First-principles data

| compound | symmetry | system | theory | result |
|---|---|---|---|---|
| InAl2Sb3(11-20) | P3m1 | 6.6 Å thick film | HSEsol | IP 5.27 eV |
| Mg3ZnO4 | C2/m | - | DFT-PBEsol | volume 9.4 Å^3/atom |